Computed values

trigonal CdAgLaP2 in P3m1 | r2SCAN meta-GGA (remark: without LO-TO splitting) | highest-frequency Γ mode without LO–TO splitting: 281 cm⁻¹